Ag1 O2 (P3̄m1) was studied in r2SCAN+rVV10, where its highest plasma frequency ω_p in any direction equals 3.44 eV and its maximum-to-median ratio of the three principal plasma frequencies equals 1.0.